Within optB88-vdW, L12 InPt3 (under uniaxial strain of +0.75% in the [111] direction) (remark: without LO-TO splitting) is found to have a highest Γ-point phonon frequency of 174 cm⁻¹.